Task: estimate the DFT-r2SCAN result for AsCa₂Rh₃ in #166.
Answer: room-temperature resistivity 31 micro-ohm cm